Computed values

## nickel monoaluminide [Pm-3m], randomly distributed substitutional Ta on Al sites, defect concentration 6% on the Al sublattice, 2.8 per 100 sites overall, FM starting configuration
r²SCAN on PBEsol geometries results
remark: this functional tends to overestimate metals' moments
mean absolute local magnetic moment: 0.00 Bohr magnetons
largest local magnetic moment magnitude: 0.00 Bohr magnetons

## AlSb (F-43m) with Sn on 3.12% of the Al sites (5.4×10²⁰ cm⁻³), periodic array of neutral dopants, at the undoped r2SCAN+rVV10 lattice, no spin-orbit coupling
LAK on r²SCAN geometries results
remark: not checked against measurements; its carriers are neither clearly free nor bound
calculated majority-spin in-gap impurity band centroid above the valence band edge: 1.46 eV
calculated E_min − E_VBM for the majority-spin impurity band in the gap: 1.10 eV
calculated E_top − E_VBM of the majority-spin in-gap impurity band: 1.58 eV
degree of filling of the spin-majority impurity band in the forbidden gap: 88 %
proportion of the impurity-induced majority-spin gap states residing on tin: 21 %
contribution of the atoms neighboring Sn to the majority-spin in-gap impurity band: 49 %

## GaAlSb2 [P-4m2], W on Al's site, an ordered alloy
HSE06 results
highest stable charge state: 1 e

## amorphous InGaZnO_x (In/Ga/Zn molar ratio 5/1/6), In atom (bonded to 5 O at 2.09 to 2.27 Å), quenched sample no. 7, free of defects
r²SCAN results
remark: such values missed their lab check, which had only other elements; a learned potential made the glass
¹¹⁵In C_Q: -172 MHz
quadrupolar asymmetry parameter η_Q: 0.80

## amorphous InGaZnO_x (In/Ga/Zn molar ratio 1/4/1), O atom (bonded to 1 In, 2 Ga and 1 Zn; 3.91 Å from the defect) at an O vacancy holding two H (charge 0; as two H on metals; the missing O was bonded to 1 In, 1 Ga and 1 Zn; nearest metals Ga at 1.7 Å, Zn at 2.1 Å, In at 2.3 Å, Ga at 3.3 Å and Ga at 3.7 Å)
LAK on r²SCAN geometries results
remark: such values missed their lab check; a learned potential made the glass
¹⁷O quadrupole coupling constant (C_Q): 3.75 MHz

## anatase TiO2 (I41/amd) containing 1.8×10²¹ cm⁻³ substitutional Hf on Ti sites (6.25% site fraction), neutral dopants in a periodic supercell, undoped r2SCAN lattice parameters, without SOC
HSE06 on r²SCAN geometries results
remark: not checked against measurements
number of free carriers per dopant atom in the host bands: 0.00
calculated undoped host band gap: 3.605 eV
calculated E_LUMO − E_HOMO of the doped cell over the sampled k-points: 3.649 eV

## substitutional N on the O site in amorphous Ga-Zn-O (Ga:Zn = 1:1), at an O site with original Ga–O bond lengths of 1.85, 1.86 and 1.87 Å
HSE06 results
remark: a learned potential made the glass; not checked against measurements, and a related check on crystals missed; a single hole may be bound too weakly; one site in one model
effective correlation energy U: 0.19 eV

## α-Al2O3 [R-3c], C on Al's site next to Si on Al's site, charge -1, spin 1/2, about C1 symmetry, nucleus: O with 1 C at 1.43 Å and 3 Al at 1.92 to 2.07 Å, 1.43 Å from the atom with the most spin
r²SCAN on HSE06 geometries results
¹⁷O nuclear quadrupole coupling e²Qq/h: -7.82 MHz
spin density integrated over the atom's Voronoi cell: 0.056 electrons

## migration of B interstitials along the (101) twin boundary in NiSi with the MnP structure
PBEsol results
remark: not checked against measurements; a path might leave an antisite behind
barrier height for diffusive migration along [010]: 1.58 eV
barrier height for diffusive migration along [-101]: 1.57 eV
lowest-direction migration energy relative to bulk: 0.57 eV
migration barrier in the easiest direction minus the bulk's, plus the segregation energy: -1.56 eV

## an N vacancy with added 2 H near the interface of Al2O3 on Al0.25Ga0.75N(0001), 1.5 Å into the Al0.25Ga0.75N from interface 1, the Ga face, (0001), of Al0.25Ga0.75N against Al2O3
HISS results
remark: one site in one model; the same calculation in HSE06 missed its lab check
ε(+1/-1) − E_VBM, Al0.25Ga0.75N: 3.56 eV

## amorphous InGaZnO4 surface with OH at an areal density of 6.9 nm⁻², reacted Zr(NEtMe)4 (turned into C12H33N4Zr (with H from the slab, on Ga and O)), surface concentration Γ = 0.43 nm⁻²
r²SCAN on r²SCAN+rVV10 geometries results
remark: one small patch, and a learned potential made the glass; the surface is metastable, as it has a lower form; other products may be lower
E_vac(with adsorbate) − E_vac(without adsorbate): -0.20 eV

## gas-phase dissociation Se(NEt2)(OH)⁺ → Se(NEt2) + OH⁺
ωB97M-V//ωB97X-D3(BJ) results
remark: not checked against measurements; the ion is at best metastable
ΔE_diss(0 K): 7.96 eV

## Sn substituting for Rh at the Σ3 (111)[1-10] symmetric tilt grain boundary in CsCl-type RhAl, one solute atom per 0.61 nm²
PBEsol results
remark: not checked against measurements; the fracture surfaces are metastable
Rice-Wang change in work of separation per solute atom, solute at its most stable site on either fracture surface (negative if embrittling): -2.66 eV

## N_O near the SiO2/Al0.25Ga0.75N heterointerface on the polar faces, Al0.25Ga0.75N(0001) metal face/a-SiO2 interface 1, 2.2 Å into the SiO2, at a site bonded to 2 Si
HSE06 results
remark: one site in one model
total spin magnetization in charge state -1: 0.00 Bohr magnetons
nearest-neighbour distance of the N atom (N–Si), q = -1: 1.755 Å
IAO-based partial atomic charge on N at total charge -1: -1.10 e

## Si0.5Ge0.5(100)-2×1 with one H saturating the dangling bond of each dimer atom, etch step H(g) → H (on the site's neighbour Si), with the surface's Ge-Si parted (the first reaction of H• near the Si-Si back bond of (*GeH)(*Si)2SiH), near the site: one Si that starts bonded to Si at 2.35, Ge at 2.38, Ge at 2.40 and Ge at 2.41 Å, 1.22 nm² cell
r²SCAN+rVV10 results
remark: one random arrangement of the alloy
ΔZPE_rxn (separated reactants → product): 0.18 eV

## amorphous In-Ga-Zn oxide (In:Ga:Zn = 1:3:2), O atom (bonded to 1 In and 2 Ga; to 1 In, 1 Ga and 2 Zn without the defect; 1.59 Å from the defect) at an O vacancy (charge +2; the missing O was bonded to 3 Ga; nearest metals Ga at 1.9 Å, Ga at 2.1 Å, Ga at 2.4 Å, Ga at 3.3 Å and Ga at 3.3 Å)
LAK on r²SCAN geometries results
remark: such values missed their lab check; a learned potential made the glass; includes a lasting rearrangement of the glass
¹⁷O quadrupole coupling constant (C_Q): 5.55 MHz

## aqueous-phase hydrolysis of the Mo-O linkage by H3O⁺ in the MoO2(OH)-OMoO2OH cluster representing MoO3, hydrolysis reaction, 4 additional explicit waters, etchant concentration 1 mol/L
LC-ωPBE-D3(BJ)/SMD//B3LYP-D4 results
remark: this method missed its lab check; includes the metal's uptake of water; the metal may hold too few waters; forms with a further bridge, which can be much lower, were left out
ΔG(separated reactants → reactant complex) at 25 °C: 16.4 kJ mol⁻¹
activation free energy ΔG‡ for breaking the Mo-O bond at 25 °C (referenced to infinitely separated reactants): 48.2 kJ mol⁻¹
free energy of the product complex with respect to the isolated reactants at 25 °C: 26.9 kJ mol⁻¹

## amorphous In-Zn-O with In:Zn = 5:1, 12 Zn atoms, quenched sample no. 4, free of defects
r²SCAN results
remark: not checked against measurements; a learned potential made the glass
atom-to-atom spread (1σ) of the initial-state Zn 1s shift: 0.33 eV
minimum initial-state Zn 1s binding energy shift relative to the mean: -0.45 eV
maximum initial-state Zn 1s CLS (site BE minus the atoms' mean BE): 0.53 eV

## rearranged form of amorphous HfO2 with F, then modified (added HF: 3.3 per nm²), recoil ejection of OH from the surface, whole OH group kicked along the outward surface normal, 3 O–Hf bonds to the surface, group's O atom 3.07 Å below the topmost atom, 1.19 nm² cell, 0 K
r²SCAN results
remark: a learned potential made the glass
mean length of its O-Hf bonds to the surface before the kick: 2.35 Å
intragroup O-H bond length before the kick: 0.97 Å
total QTAIM charge of the group prior to recoil: -0.69 e
pre-kick Bader charge of the kicked O: -1.37 e
average net atomic charge (Bader) per Hf atom bonded to it before the recoil is applied: 2.65 e

## one Hf adatom at the triangular-microfaceted B step of the Al(111) surface
RPBE results
remark: the same calculation in r2SCAN+rVV10 missed its lab check on metal adatoms; the adatom is metastable, as it's lower once it enters or rearranges the surface
E_ad at the lower side of the step edge (isolated-atom reference, negative = stable): -4.776 eV

## β-Si3N4(0001) with 6.0 NH2 and 6.0 NH per nm², reaction N-SiH(NH2)(NMe2)* + NH3 → N-SiH(NH2)2* + HNMe2 (co-reactant's ligand exchange; following N-H* + SiH(NMe2)3 → N-SiH(NMe2)2* + HNMe2 and then N-SiH(NMe2)2* + NH3 → N-SiH(NH2)(NMe2)* + HNMe2; the grafted Si is bonded to one NH of the surface), 1.50 nm² cell
transition-state theory on HSE06-D3(BJ)//r²SCAN+rVV10 with a CCSD(T) cluster correction results
remark: r2SCAN+rVV10 missed its lab check on barriers
log10 of the barrier-crossing rate in s⁻¹ per vacant site from the gas phase at 100 °C and 1 Torr: -14.4
log10 of the barrier-crossing rate in s⁻¹ per vacant site from the gas phase at 200 °C and 1 Torr: -11.0
log10 of the barrier-crossing rate in s⁻¹ per vacant site from the gas phase at 300 °C and 1 Torr: -8.8
log10 of the barrier-crossing rate in s⁻¹ per vacant site from the gas phase at 400 °C and 1 Torr: -7.2
log10 of the rate constant (s⁻¹) for reaction from the adsorbed state at 100 °C: -8.8
log10 of the rate constant (s⁻¹) for reaction from the adsorbed state at 200 °C: -4.6

## La2Si2O7 in non-crystalline form, reaction Si-O + H2 → Si-H + H-O of one molecule with one Si-O bond, scission of one typical 1.61 Å bond, first shell of attacked Si: 4 O, of departing O: 1 Si + 2 La, O-centered angles involving this bond 95° and 139°
transition-state theory on r²SCAN+rVV10 results
remark: not checked against measurements; a learned potential made the glass; other bonds change too; the search is unsure in glasses with a metal; the attacked bond doesn't fully break; no tunnelling or back reaction
base-10 logarithm of the per-bond reaction rate in s⁻¹ under equilibrium with the gas phase (p = 1 bar, T = 400 °C): -13.2
base-10 logarithm of the per-bond reaction rate in s⁻¹ under equilibrium with the gas phase (p = 1 bar, T = 900 °C): -4.8

## gaseous HfHCl, name: chlorohydridohafnium
binary-encounter-Bethe (BEB) theory on G0W0 levels//ωB97X-D3(BJ) results
remark: not checked against measurements; spin-contaminated
total electron-impact ionization cross section Q_ion(8 eV): 0.190 Å²
total electron-impact ionization cross section Q_ion(10 eV): 0.883 Å²
total electron-impact ionization cross section Q_ion(12 eV): 1.62 Å²
total electron-impact ionization cross section Q_ion(15 eV): 3.38 Å²
total electron-impact ionization cross section Q_ion(20 eV): 5.78 Å²
total electron-impact ionization cross section Q_ion(30 eV): 8.32 Å²

## silicon carbide [F-43m], sheared along [001] on (110), cell otherwise free to relax
r²SCAN results
separation of the silicon–carbon neighbours most extended by the load when sheared to 28% strain: 2.319 Å

## o-Hf0.5Zr0.5O2(100) on a-SiO2, O atom (bonded to 2 Zr at 2.12 to 2.29 Å and 2 Hf at 2.16 to 2.18 Å; 2.5 Å from the defect's centre; 5.2 Å into the orthorhombic Hf0.5Zr0.5O2 from the interface) at an O vacancy (charge 0; 4.5 Å into the orthorhombic Hf0.5Zr0.5O2 from the interface) in a stack
HSE06 ΔSCF results
remark: atoms' shifts narrowly missed their lab check; one small model of the interface; the alloy is an ordered stand-in
O 1s binding-energy shift relative to the defect-free orthorhombic Hf0.5Zr0.5O2 mean line: 0.39 eV

## single quintuple layer of Ga2SeTe2 in the α-In2Se3 type with Te-Ga-Se-Ga-Te atomic sheets from the bottom, in a form with sixfold metals and the middle anion centred (AbCaB), on its own relaxed lattice
r²SCAN+rVV10 results
remark: not checked against measurements; the gap closes away from the polar form, so it's sensitive to the k-mesh; the polar form has no barrier to reversal
E − E_polar: 593.56 meV per 5-atom cell

## amorphous InGaZnO_x (In/Ga/Zn molar ratio 3/2/1), O atom (neighbours In at 2.04 Å (which has 5 O), In at 2.07 Å (5 O), In at 2.28 Å (7 O); 3.88 Å from the defect) at an O vacancy with one H 2.9 Å away (charge -1; as H on metal; the missing O was bonded to 1 In, 1 Ga and 2 Zn; the metals nearest to the vacant site are Ga at 1.7 Å, In at 1.9 Å, Zn at 2.2 Å, Zn at 2.3 Å and In at 3.6 Å)
r²SCAN results
remark: not checked against measurements; a learned potential made the glass; it may ionize in a larger cell; metals trap two of the electrons, and in HSE06 such forms are almost never as stable as charge +1; without the cell's charged background, about 0.2 eV higher per unit of positive charge; with the core hole its sign may differ
ΔE_B(O 1s, initial state) with respect to the pristine-film O average: -0.52 eV
initial-state ΔBE(O 1s) vs. the same atom without the defect: -0.43 eV

## Ir_Al in CuAl2(001) (θ phase, Al termination, depth 4.7 Å)
r²SCAN+rVV10 on rescaled rev-vdW-DF2 geometries results
remark: the same calculation in rev-vdW-DF2 missed its lab check on pure metals
substitutional energy of Ir at the Al site (μ_Ir and μ_Al from the pure solids): -0.74 eV

## polar orthorhombic (Pca21) ZrO2 with Be on 3.12% of the cation sites and compensating vacancies on 1.56% of the O sites, (001) film at -2% biaxial strain, one quasi-random Zr31BeO63 cell, lowest unconstrained path found for polarization reversal in 32 formula units
r²SCAN results
remark: not checked against measurements
switching barrier E_b: 18.6 meV per formula unit

## α-Ga2O3 (R-3c) with Mo at 3.12% of the Ga positions and a dopant density of 1.3 × 10²¹ /cm³, neutral dopants in a periodic supercell, undoped r2SCAN lattice parameters, without SOC
HSE06 on r²SCAN geometries results
remark: not checked against measurements
average energy of the spin-minority Mo d-derived level within the conduction band, referenced to the valence-band maximum: 6.93 eV
minimum energy of the minority-spin Mo d band within the conduction band, measured from the valence-band edge: 6.75 eV
highest energy of the minority-spin Mo d-like states in the conduction band above the top of the valence band: 7.19 eV
electron filling of the minority-spin molybdenum d level within the conduction band: 0.0 %
share on Mo of the minority-spin Mo d level in the conduction band: 67 %

## the gas-phase insertion SiH(CH3)3 + SiF2 → CH3SiH(CH3)SiF2CH3
ωB97M-V//ωB97X-D3(BJ) results
enthalpy change from reactants to products at 298 K: -118.7 kJ mol⁻¹
ΔG_rxn (100 °C, 1 bar): -62.6 kJ mol⁻¹
ΔG_rxn (200 °C, 1 bar): -46.8 kJ mol⁻¹
ΔG_rxn (300 °C, 1 bar): -31.1 kJ mol⁻¹
ΔG_rxn (400 °C, 1 bar): -15.4 kJ mol⁻¹

## clean IrO2(110) surface, etch step *OH + *OH → *O + H2O(g) (H2O forming from OH and a neighbouring OH; once the site has reacted with 2 HF), 1.20 nm² slab cell
transition-state theory on RPBE//r²SCAN+rVV10 results
remark: not checked against measurements; its electronic state is in doubt; the initial surface may have a lower form; the products lie above the transition state
log10 of the rate constant for crossing the barrier (in s⁻¹) at 25 °C: -22.1
log10 of the rate constant for crossing the barrier (in s⁻¹) at 250 °C: -6.6
log10 of the rate constant for crossing the barrier (in s⁻¹) at 600 °C: 1.7